## amorphous In-Ga-Zn-O (In:Ga:Zn = 3:2:1), In atom (bonded to 6 O at 2.11 to 2.29 Å), undefected host, quenched structure no. 3
r²SCAN with semicore states results
remark: such values missed their lab check, which had only other elements; a learned potential made the glass; the sign means little, as η is near 1
quadrupole coupling C_Q of ¹¹⁵In: -151 MHz

## amorphous In-Ga-Zn oxide (In:Ga:Zn = 2:1:1), In atom (bonded to 5 O; 3.14 Å from the defect) at an O vacancy with one H 3.7 Å away (charge -1; as H on metal; the missing O was bonded to 1 In, 1 Ga and 1 Zn; the metals nearest to the vacant site are In at 2.2 Å, In at 2.6 Å, Ga at 3.3 Å, Zn at 3.6 Å and Ga at 3.8 Å)
HSE06 on r²SCAN geometries results
remark: such values missed their lab check, which had only other elements; a learned potential made the glass; it may ionize in a larger cell; metals trap two of the electrons, and in HSE06 such forms are almost never as stable as charge +1; includes a lasting rearrangement of the glass
quadrupole coupling C_Q of ¹¹⁵In: 321 MHz

## In2O3 with an amorphous structure, In atom (bonded to 5 O; 2.76 Å from the defect) at interstitial H (charge -1; as H on metal; nearest metals In at 1.9 Å, In at 2.8 Å, In at 2.8 Å, In at 3.1 Å and In at 3.5 Å)
r2SCAN results
remark: such values missed their lab check, which had only other elements; a learned potential made the glass; usually not the lowest form at this charge
quadrupole coupling C_Q of ¹¹⁵In: 264 MHz
field-gradient asymmetry η: 0.19

## amorphous In-Ga oxide (In:Ga = 2:1), In atom (bonded to 5 O at 2.09 to 2.22 Å), defect-free, quenched sample 4
r²SCAN with semicore states results
remark: such values missed their lab check, which had only other elements; a learned potential made the glass
quadrupole coupling C_Q of ¹¹⁵In: 164 MHz

## amorphous In-Zn oxide (In:Zn = 5:1), In atom (bonded to 5 O; 3.64 Å from the defect) at an O vacancy (charge +2; the missing O was bonded to 3 In; nearest metals In at 1.9 Å, In at 2.1 Å, In at 3.0 Å, In at 3.6 Å and In at 3.7 Å)
LAK on r²SCAN geometries results
remark: such values missed their lab check, which had only other elements; a learned potential made the glass; includes a lasting rearrangement of the glass
quadrupole coupling C_Q of ¹¹⁵In: 320 MHz

## amorphous In-Ga-Zn-O (In:Ga:Zn = 2:1:3), In atom (bonded to 6 O; 3.55 Å from the defect) at an O vacancy (charge +2; the missing O was bonded to 1 Ga and 3 Zn; nearest metals Zn at 2.2 Å, Ga at 2.2 Å, Zn at 2.2 Å, Zn at 2.6 Å and Ga at 3.2 Å)
r2SCAN results
remark: such values missed their lab check, which had only other elements; a learned potential made the glass; includes a lasting rearrangement of the glass
quadrupole coupling C_Q of ¹¹⁵In: 196 MHz
field-gradient asymmetry η: 0.66

## amorphous In-Ga-Zn-O (In:Ga:Zn = 2:1:2), In atom (bonded to 5 O at 2.08 to 2.25 Å), undefected host, quenched structure no. 6
r²SCAN with semicore states results
remark: such values missed their lab check, which had only other elements; a learned potential made the glass
quadrupole coupling C_Q of ¹¹⁵In: 146 MHz

## amorphous InGaZnO4 (cooled at 270 K/ps), In atom (bonded to 5 O; 3.24 Å from the defect) at an O vacancy with one H 2.1 Å away (charge -1; as H on metal; the missing O was bonded to 1 Ga and 3 Zn; the metals nearest to the vacant site are Ga at 1.7 Å, Zn at 1.8 Å, Zn at 2.0 Å, Zn at 2.6 Å and Zn at 2.7 Å)
LAK on r²SCAN geometries results
remark: such values missed their lab check, which had only other elements; a learned potential made the glass; it may ionize in a larger cell; metals trap two of the electrons, and in HSE06 such forms are almost never as stable as charge +1; includes a lasting rearrangement of the glass
quadrupole coupling C_Q of ¹¹⁵In: -140 MHz